HSE06 with spin–orbit coupling run on interface of InxGa1−xAs (x = 0.25) with AlP, (001) orientation, at the in-plane lattice constant of GaAs finished: conduction band offset ΔEc (positive if lower in the first layer) = -0.0721 eV, valence band offset ΔEv (positive if lower in the second layer) = 1.01 eV, theoretical Eg(first layer) = 0.950 eV, theoretical Eg(second layer) = 1.89 eV
HSE06 with spin–orbit coupling run on interface of ZnxCd1−xSe (x = 0.125) with Zn0.3125Cd0.1875Mg0.5Se, (001) orientation, at the in-plane lattice constant of Zn0.25Cd0.75Se finished: conduction band offset ΔEc (positive if lower in the first layer) = 0.745 eV, valence band offset ΔEv (positive if lower in the second layer) = 0.335 eV, theoretical Eg(first layer) = 1.44 eV, theoretical Eg(second layer) = 2.52 eV
HSE06 with spin–orbit coupling run on interface of CdSe with CdxMg1−xTe (x = 0.25), (001) orientation, at the in-plane lattice constant of CdSe0.5Te0.5 finished: conduction band offset ΔEc (positive if lower in the first layer) = 1.43 eV, valence band offset ΔEv (positive if lower in the second layer) = -0.196 eV, theoretical Eg(first layer) = 1.24 eV, theoretical Eg(second layer) = 2.47 eV
HSE06 with spin–orbit coupling run on interface of In0.125Ga0.875As0.625Sb0.375 with In0.375Ga0.625As0.5625Sb0.4375, (001) orientation, at the in-plane lattice constant of InP finished: conduction band offset ΔEc (positive if lower in the first layer) = -0.0363 eV, valence band offset ΔEv (positive if lower in the second layer) = -0.137 eV, theoretical Eg(first layer) = 0.596 eV, theoretical Eg(second layer) = 0.423 eV
HSE06 with spin–orbit coupling run on interface of InxGa1−xAs (x = 0.5625) with GaAs1−xSbx (x = 0.5625), (001) orientation, at the in-plane lattice constant of InP finished: conduction band offset ΔEc (positive if lower in the first layer) = 0.524 eV, valence band offset ΔEv (positive if lower in the second layer) = -0.433 eV, theoretical Eg(first layer) = 0.601 eV, theoretical Eg(second layer) = 0.693 eV
HSE06 with spin–orbit coupling run on interface of In0.375Ga0.625As0.375Sb0.625 with AlxGa1−xSb (x = 0.75), (001) orientation, at the in-plane lattice constant of GaSb finished: conduction band offset ΔEc (positive if lower in the first layer) = 0.899 eV, valence band offset ΔEv (positive if lower in the second layer) = 0.167 eV, theoretical Eg(first layer) = 0.284 eV, theoretical Eg(second layer) = 1.35 eV
HSE06 with spin–orbit coupling run on interface of Al0.0625Ga0.9375As0.5625Sb0.4375 with In0.5Al0.0625Ga0.4375As, (001) orientation, at the in-plane lattice constant of In0.375Al0.625As finished: conduction band offset ΔEc (positive if lower in the first layer) = -0.418 eV, valence band offset ΔEv (positive if lower in the second layer) = 0.364 eV, theoretical Eg(first layer) = 0.845 eV, theoretical Eg(second layer) = 0.791 eV
HSE06 with spin–orbit coupling run on Zn0.3125Cd0.6875Se/Zn0.5Mg0.5Se0.875Te0.125 on InP(001) finished: conduction band offset ΔEc (positive if lower in the first layer) = 0.835 eV, valence band offset ΔEv (positive if lower in the second layer) = 0.157 eV, theoretical Eg(first layer) = 1.56 eV, theoretical Eg(second layer) = 2.55 eV
HSE06 with spin–orbit coupling run on Ge0.875Sn0.125/Si0.25Ge0.625Sn0.125 on Ge0.885Sn0.115(001) finished: conduction band offset ΔEc (positive if lower in the first layer) = 0.256 eV, valence band offset ΔEv (positive if lower in the second layer) = 0.155 eV, theoretical Eg(first layer) = 0.277 eV, theoretical Eg(second layer) = 0.688 eV
HSE06 with spin–orbit coupling run on interface of GaAs1−xSbx (x = 0.25) with InxGa1−xAs (x = 0.4375), (001) orientation, at the in-plane lattice constant of In0.375Al0.625As finished: conduction band offset ΔEc (positive if lower in the first layer) = -0.277 eV, valence band offset ΔEv (positive if lower in the second layer) = 0.254 eV, theoretical Eg(first layer) = 0.742 eV, theoretical Eg(second layer) = 0.719 eV
HSE06 with spin–orbit coupling run on interface of InAs1−xPx (x = 0.75) with InxAl1−xAs (x = 0.25), (001) orientation, at the in-plane lattice constant of InP finished: conduction band offset ΔEc (positive if lower in the first layer) = 0.636 eV, valence band offset ΔEv (positive if lower in the second layer) = 0.0233 eV, theoretical Eg(first layer) = 1.09 eV, theoretical Eg(second layer) = 1.75 eV
HSE06 with spin–orbit coupling run on interface of In0.125Ga0.875As0.25Sb0.75 with Al0.75Ga0.25As0.0625Sb0.9375, (001) orientation, at the in-plane lattice constant of InAs finished: conduction band offset ΔEc (positive if lower in the first layer) = 0.752 eV, valence band offset ΔEv (positive if lower in the second layer) = 0.276 eV, theoretical Eg(first layer) = 0.344 eV, theoretical Eg(second layer) = 1.37 eV
HSE06 with spin–orbit coupling run on interface of Hg0.25Zn0.75Se0.5Te0.5 with Hg0.1875Cd0.5Mg0.3125S0.5Se0.5, (001) orientation, at the in-plane lattice constant of InP finished: conduction band offset ΔEc (positive if lower in the first layer) = -0.345 eV, valence band offset ΔEv (positive if lower in the second layer) = 0.966 eV, theoretical Eg(first layer) = 1.24 eV, theoretical Eg(second layer) = 1.86 eV
HSE06 with spin–orbit coupling run on In0.6875Ga0.3125As/In0.3125Al0.6875As on In0.75Al0.25As(001) finished: conduction band offset ΔEc (positive if lower in the first layer) = 0.871 eV, valence band offset ΔEv (positive if lower in the second layer) = 0.221 eV, theoretical Eg(first layer) = 0.405 eV, theoretical Eg(second layer) = 1.50 eV
a dielectric-dependent hybrid with spin–orbit coupling run on interface of β-(AlxGa1−x)2O3 (x = 0.125) with β-Al1.25In0.25Ga0.5O3, (−201) orientation, at the in-plane lattice constant of β-Ga2O3 finished: conduction band offset ΔEc (positive if lower in the first layer) = 0.617 eV, theoretical Eg(first layer) = 5.25 eV, theoretical Eg(second layer) = 5.96 eV
HSE06 with spin–orbit coupling run on interface of ZnSe with MgS, (001) orientation, at the in-plane lattice constant of Zn0.5625Cd0.4375Se finished: conduction band offset ΔEc (positive if lower in the first layer) = 0.734 eV, valence band offset ΔEv (positive if lower in the second layer) = 1.50 eV, theoretical Eg(first layer) = 2.07 eV, theoretical Eg(second layer) = 4.31 eV
a dielectric-dependent hybrid with spin–orbit coupling run on interface of β-AlxIn1−xGaO3 (x = 0.75) with β-(AlxGa1−x)2O3 (x = 0.75), (001) orientation, at the in-plane lattice constant of β-Al0.5Ga1.5O3 finished: conduction band offset ΔEc (positive if lower in the first layer) = 0.907 eV, theoretical Eg(first layer) = 5.58 eV, theoretical Eg(second layer) = 6.75 eV
HSE06 with spin–orbit coupling run on interface of GaN with AlN, (0001) orientation, at the in-plane lattice constant of Al0.1875Ga0.8125N finished: conduction band offset ΔEc (positive if lower in the first layer) = 1.36 eV, theoretical Eg(first layer) = 3.25 eV, theoretical Eg(second layer) = 5.18 eV [expt.: the interface of GaN with AlN: conduction band offset = 2.05 eV (in size, (0001) face)]
HSE06 with spin–orbit coupling run on interface of InxGa1−xAs (x = 0.5) with Al0.3125Ga0.6875As0.9375Sb0.0625, (001) orientation, at the in-plane lattice constant of AlAs finished: conduction band offset ΔEc (positive if lower in the first layer) = 0.558 eV, valence band offset ΔEv (positive if lower in the second layer) = 0.222 eV, theoretical Eg(first layer) = 0.767 eV, theoretical Eg(second layer) = 1.55 eV
HSE06 with spin–orbit coupling run on interface of In0.625Al0.25Ga0.125As with GaAs1−xSbx (x = 0.125), (001) orientation, at the in-plane lattice constant of InP finished: conduction band offset ΔEc (positive if lower in the first layer) = 0.0136 eV, valence band offset ΔEv (positive if lower in the second layer) = -0.369 eV, theoretical Eg(first layer) = 0.924 eV, theoretical Eg(second layer) = 0.569 eV
HSE06 with spin–orbit coupling run on interface of InxGa1−xAs (x = 0.875) with AlAs1−xSbx (x = 0.5), (001) orientation, at the in-plane lattice constant of GaSb finished: conduction band offset ΔEc (positive if lower in the first layer) = 1.07 eV, valence band offset ΔEv (positive if lower in the second layer) = 0.0340 eV, theoretical Eg(first layer) = 0.218 eV, theoretical Eg(second layer) = 1.32 eV
HSE06 with spin–orbit coupling run on interface of In0.25Ga0.75As0.3125P0.6875 with In0.375Al0.625As0.125P0.875, (001) orientation, at the in-plane lattice constant of GaAs finished: conduction band offset ΔEc (positive if lower in the first layer) = -0.0563 eV, valence band offset ΔEv (positive if lower in the second layer) = 0.463 eV, theoretical Eg(first layer) = 1.71 eV, theoretical Eg(second layer) = 2.11 eV
a dielectric-dependent hybrid with spin–orbit coupling run on interface of CaSnO3 with PbTiO3, (001) orientation, at the in-plane lattice constant of PrScO3 (remark: this method failed a lab check: barrier for electrons) finished: conduction band offset ΔEc (positive if lower in the first layer) = -0.433 eV
HSE06 with spin–orbit coupling run on interface of InxGa1−xAs (x = 0.875) with In0.6875Al0.3125As0.125P0.875, (001) orientation, at the in-plane lattice constant of In0.75Al0.25As finished: conduction band offset ΔEc (positive if lower in the first layer) = 0.808 eV, valence band offset ΔEv (positive if lower in the second layer) = 0.365 eV, theoretical Eg(first layer) = 0.353 eV, theoretical Eg(second layer) = 1.53 eV
HSE06 with spin–orbit coupling run on interface of InxGa1−xAs (x = 0.75) with InxGa1−xAs (x = 0.5625), (001) orientation, at the in-plane lattice constant of InP finished: conduction band offset ΔEc (positive if lower in the first layer) = 0.0977 eV, valence band offset ΔEv (positive if lower in the second layer) = 0.0549 eV, theoretical Eg(first layer) = 0.448 eV, theoretical Eg(second layer) = 0.601 eV
HSE06 with spin–orbit coupling run on GaAs0.0625Sb0.9375/Al0.5Ga0.5As0.25Sb0.75 on AlAs0.375Sb0.625(001) finished: conduction band offset ΔEc (positive if lower in the first layer) = 0.277 eV, valence band offset ΔEv (positive if lower in the second layer) = 0.367 eV, theoretical Eg(first layer) = 0.638 eV, theoretical Eg(second layer) = 1.28 eV
HSE06 with spin–orbit coupling run on interface of InxGa1−xAs (x = 0.9375) with In0.6875Al0.3125As0.75P0.25, (001) orientation, at the in-plane lattice constant of GaSb finished: conduction band offset ΔEc (positive if lower in the first layer) = 0.505 eV, valence band offset ΔEv (positive if lower in the second layer) = 0.100 eV, theoretical Eg(first layer) = 0.241 eV, theoretical Eg(second layer) = 0.846 eV
HSE06 with spin–orbit coupling run on interface of In0.25Ga0.75As0.3125P0.6875 with AlP, (001) orientation, at the in-plane lattice constant of GaAs finished: conduction band offset ΔEc (positive if lower in the first layer) = -0.448 eV, valence band offset ΔEv (positive if lower in the second layer) = 0.627 eV, theoretical Eg(first layer) = 1.71 eV, theoretical Eg(second layer) = 1.89 eV
HSE06 with spin–orbit coupling run on interface of Si0.125Ge0.8125Sn0.0625 with Si1−xGex (x = 0.15625), (001) orientation, at the in-plane lattice constant of Si0.5Ge0.5 finished: conduction band offset ΔEc (positive if lower in the first layer) = -0.471 eV, valence band offset ΔEv (positive if lower in the second layer) = 0.706 eV, theoretical Eg(first layer) = 0.614 eV, theoretical Eg(second layer) = 0.849 eV
HSE06 with spin–orbit coupling run on interface of InxAl1−xAs (x = 0.3125) with GaSb, (001) orientation, at the in-plane lattice constant of In0.625Al0.375As finished: conduction band offset ΔEc (positive if lower in the first layer) = 0.141 eV, valence band offset ΔEv (positive if lower in the second layer) = -1.07 eV, theoretical Eg(first layer) = 1.62 eV, theoretical Eg(second layer) = 0.688 eV
HSE06 with spin–orbit coupling run on interface of InxGa1−xAs (x = 0.6875) with In0.25Al0.75As0.4375Sb0.5625, (001) orientation, at the in-plane lattice constant of In0.75Al0.25As finished: conduction band offset ΔEc (positive if lower in the first layer) = 1.21 eV, valence band offset ΔEv (positive if lower in the second layer) = -0.128 eV, theoretical Eg(first layer) = 0.405 eV, theoretical Eg(second layer) = 1.49 eV
HSE06 with spin–orbit coupling run on In0.375Ga0.625As0.8125P0.1875/In0.4375Al0.5625P on GaAs(001) finished: conduction band offset ΔEc (positive if lower in the first layer) = 0.302 eV, valence band offset ΔEv (positive if lower in the second layer) = 0.836 eV, theoretical Eg(first layer) = 1.04 eV, theoretical Eg(second layer) = 2.18 eV